Simulation summary

K6O2Te (space group P-31m) by DFT-PBEsol (remark: doubtful) => reciprocal of the direction-averaged inverse hole effective mass 9.088 m₀
ceria (CeO2) (space group Fm-3m) by DFT-r2SCAN => a 5.437 Å, ρ_calc 7.112 g cm⁻³, average nearest-neighbor distance ⟨d_NN⟩ 2.354 Å, shortest O–neighbor distance in the first coordination shell 2.354 Å, largest O–ligand distance in the first coordination shell 2.354 Å; vs measured: a = 5.43 Å (CaF2 structure), density = 7.3 g/cm³ (cubic)
Cu2HgPbSe2Te2 (space group Fmm2) by DFT-r2SCAN => volume per atom 28.3 Å3/atom
InGa5TlSb7 (space group R3m) by PET-OMat-S+D3(BJ) (machine-learned potential) (remark: without LO-TO splitting) => highest optical phonon frequency at Γ 219 1/cm
ZrWGe2Si2 (space group P4mm) by MS-PBEl => volume per atom 15.6 Å3/atom
SnGeSi (space group P-3m1), +4.5% biaxial strain in the (0001) plane by GFN1-xTB (tight binding) => volume per atom 27.6 Å3/atom
Zr2Ta2CoIrSi4 (space group C222) by PBEsol+SOC (remark: doubtful: the cell and its end members may not have kept one structure) => ΔH_mix relative to ZrTaCoSi2 (I-4m2) and ZrTaIrSi2 (I-4m2) -4.065 meV atom⁻¹
CaAuAs (space group P-62m) by DFT-PBEsol => N(E) within ~0.2 eV of E_F 0.090 states/eV per atom, relative energy vs. the P63mc polymorph 36.85 meV atom⁻¹
KB3S5 (space group P1), uniaxial strain ∥ [010]: +2.4%, transverse dimensions constant by BEEF-vdW => strain energy E_s 4.658 meV atom⁻¹, stress along the uniaxial loading direction (positive for tension) 2.917 GPa
thallium vanadium sulfide (space group I-43m) by SCAN0 => calculated band gap 3.84 eV; vs measured: band gap = 1.76 eV (cubic, photoconductivity)
Rb2PdCdHgCl8 (space group Cm) by DFT-PBEsol => volume per atom 26.8 Å3/atom
Nb4V2CuAu3 (space group Amm2) by MGGAC => N(E) within ~0.4 eV of E_F 0.676 states/eV per atom
R-niobium pentoxide, under uniaxial strain of -2% in the [001] direction by DFT-r2SCAN => a 12.97 Å, unit-cell parameter b 3.829 Å, c 3.903 Å, ρ_calc 4.555 g cm⁻³, average nearest-neighbor distance ⟨d_NN⟩ 1.862 Å, shortest Nb–neighbor distance in the first coordination shell 1.788 Å; vs measured: unstrained Nb2O5 (phase not stated): density = 4.55 g/cm³
In2AlP2As (space group I-4m2) by DFT-PBEsol => polycrystalline transverse sound velocity 2.744 km s⁻¹, elastic Debye temperature θ_D 314.1 K
BaZn2 (space group P6/mmm) by HSEsol+SOC => volume per atom 27.9 Å3/atom
HfVB4 (space group Pmmm), 1 + 1 superlattice by TPSS => N(E) within ~0.4 eV of E_F 0.384 states/eV per atom
Hf2TiS6 (space group P-3m1), -2% biaxial strain in the (0001) plane by MACE-MPA-0+D3(BJ) (machine-learned potential) (remark: without LO-TO splitting) => highest optical phonon frequency at Γ 360 1/cm
Co6Zn3SnPb2 (space group Immm) by DFT-PBEsol => net magnetization 0.14 Bohr magnetons per atom
Na2TiO3 (space group C2/c) by TASK => calculated band gap 4.71 eV
ScY3Ag2 (space group P4/mmm), lattice fixed to that of LaY3Ag2 by SG4 => N(E) within ~0.2 eV of E_F 1.179 states/eV per atom
BeSiSb2 (space group I-42d) by GLLB-SC => calculated minimum direct band gap 1.227 eV
Ba2SrO3 (space group Cmcm), at 6 GPa by rigid-ion Morse (force field) => volume per atom 18.0 Å3/atom
Zr2Cd (space group I4/mmm) by DFT (LDA) => volume per atom 20.8 Å3/atom
InHBrI (space group R3m) by rVV10 (remark: without LO-TO splitting) => highest optical phonon frequency at Γ 760 1/cm
MgHg3SeTe3 (space group R3m) by r²SCAN+D3(BJ)-ATM => volume per atom 33.1 Å3/atom
LiNbO3-type zinc metastannate (space group R3c) by G0W0+BSE => index of refraction at 589 nm (excitons included) 2.119
barium zincate (space group Cmcm) by DFT-PBEsol => formation energy from the elements -2.09 eV per atom
Ga5P2AsSb2 (space group R3m) by DFT-r2SCAN => a 4.081 Å, c 50.05 Å, ρ_calc 5.030 g cm⁻³, average nearest-neighbor distance ⟨d_NN⟩ 2.455 Å
MgMnCo2 (space group P4/mmm), (001) biaxial strain, ε = -0.75% by r²SCAN+SOC => calculated band gap 0.00 eV
Zr4O (space group Pm-3m) by DFT-r2SCAN => electrical resistivity at 300 K 20.4 μΩ-cm
Y2ScInN4 (space group Cmmm) by PET-MAD-S 1.6 (machine-learned potential) (remark: without LO-TO splitting) => highest optical phonon frequency at Γ 616 1/cm
ordered Ba0.5Sr0.5O2 (space group Cmmm) by MACE-MPA-0+D3(BJ) (machine-learned potential) (remark: doubtful: the cell and its end members may not have kept one structure) => ΔH_mix relative to BaO2 (I4/mmm) and SrO2 (I4/mmm) 29.18 meV atom⁻¹